DFT (PBE) run on cadmium diiodide (CdI2), nanosheet (remark: doubtful) finished: hole mass (harmonic mean over directions) = 0.672 m_e
DFT (LDA) run on Ge2SiN4 (Pm) (remark: doubtful) finished: hole mass (harmonic mean over directions) = 1.625 m_e
DFT (PBEsol) run on AgZn2GaO4 (P2/m), +2.4% [001] uniaxial strain, lateral dimensions fixed finished: hole mass (harmonic mean over directions) = 0.621 m_e, energy relative to the unstrained cell = 6.035 meV/atom, uniaxial stress, positive in tension = 7.422 GPa
DFT (PBEsol) run on ordered In0.25Al0.75P (Pm), pressure: 0.5 GPa finished: hole mass (harmonic mean over directions) = 0.368 m_e